Within r2SCAN+rVV10, the reaction Si-O + NH3 → Si-NH2 + H-O of one molecule with one Si-O bond in Si2N2O (amorphous) (for one representative 1.61 Å Si–O bond, attacked Si coordinated by 1 O and 3 N, leaving O by 2 Si, Si–O–Si angle 163°) (remark: not checked against measurements; a learned potential made the glass; other bonds change too) is found to have a reactant complex energy with respect to the isolated molecule and the empty glass of -0.71 eV.
The reaction Si-H + HBr → Si-Br + H2 of one molecule with one Si-H bond in hydrogenated amorphous silicon carbonitride (SiCN:H) with 39% H (modelled as Si36N22C28H54) (at one 1.49 Å bond picked for a low product, with the attacked Si bonded to 1 H and 3 N, and the leaving H to 1 Si) was studied in rev-vdW-DF2 on r2SCAN+rVV10 geometries (remark: not checked against measurements; the glass is a bond-switching model), where its reactant complex energy with respect to the isolated molecule and the empty glass equals 0.33 eV.
The reaction P=O + H2O → P(OH)-OH of one molecule with one P=O bond in phosphosilicate glass (PSG) with P:Si = 1:8 (Si32P4O74 model) (one typical site, bond length 1.45 Å, first shell of attacked P: O at 1.45, 1.57, 1.57, 1.58 Å, first shell of double-bonded O: 1 P) was studied in rev-vdW-DF2 on r2SCAN+rVV10 geometries (remark: not checked against measurements; the glass is a bond-switching model), where its reactant complex energy with respect to the isolated molecule and the empty glass equals -0.36 eV.
The reaction B-C + H2 → B-H + H-C of one molecule with one B-C bond in Si28B24N54C8H10 model of amorphous SiBCN with 8 at.% hydrogen (for a single 1.64 Å bond selected for its low transition-state energy, attacked B coordinated by 1 N and 2 C, leaving C by 2 B and 2 Si at 91°, 117° and 121° to that bond) was studied in r2SCAN on r2SCAN+rVV10 geometries (remark: not checked against measurements; the glass is a bond-switching model; this glass's gap and easiest reactions may be those of defects), where its reactant complex energy with respect to the isolated molecule and the empty glass equals -0.06 eV.
The reaction Si-C + H2O → Si-OH + H-C of one molecule with one Si-C bond in Si32C16O48H32 supercell representing OSG (SiCOH) with one CH2 bridge per three oxygen bridges (attack on Si bonded to 2 O and 2 C, cleaving one 1.84 Å bond to C that carries 2 H and 2 Si, at 105°, 113° and 122° to that bond, site chosen for low TS energy) was studied in r2SCAN on r2SCAN+rVV10 geometries (remark: not checked against measurements; the glass is a bond-switching model), where its reactant complex energy with respect to the isolated molecule and the empty glass equals -0.27 eV.
The reaction Si-H + NH3 → Si-NH2 + H2 of one molecule with one Si-H bond in amorphous hydrogenated silicon carbide (a-SiC:H) containing 42 at.% hydrogen (Si40C44H60 model) (one 1.5 Å bond chosen for a low-energy saddle point, first coordination shell 1 H + 3 C around the attacked Si and 1 Si around the leaving H) was studied in r2SCAN+rVV10 (remark: not checked against measurements; the glass is a bond-switching model), where its reactant complex energy with respect to the isolated molecule and the empty glass equals -0.29 eV.
The reaction Si-O + H2O → Si-OH + H-O of one molecule with one Si-O bond in Hf2Si2O5N2 (amorphous) (one bond selected for low TS and product energies, r = 1.62 Å, CN(attacked Si) = 3 O + 1 N, CN(leaving O) = 2 Si, angle at the leaving atom 132°) was studied in PBE0-D3(BJ) on r2SCAN+rVV10 geometries (remark: not checked against measurements; a learned potential made the glass; other bonds change too; the search is unsure in glasses with a metal; includes a lasting rearrangement of the glass), where its reactant complex energy with respect to the isolated molecule and the empty glass equals -1.51 eV.
The reaction Si-Si + H2O → Si-OH + H-Si of one molecule with one Si-Si bond in amorphous hydrogenated silicon-rich nitride (SiN:H) with 13 atomic percent hydrogen (simulation cell Si52N56H16) (attack at Si bearing 2 N and 2 Si, leaving Si bearing 1 N and 3 Si at 109°, 112° and 126° to the reacting bond, one 2.6 Å bond chosen for low transition-state energy) was studied in r2SCAN+rVV10 (remark: not checked against measurements; the glass is a bond-switching model), where its reactant complex energy with respect to the isolated molecule and the empty glass equals -0.73 eV.